DFT results

We ran HSE06 on Sr3TeS2 [P-3m1] and found that its calculated E_g^dir is 2.98 eV and its calculated SOC-corrected band gap is 2.06 eV.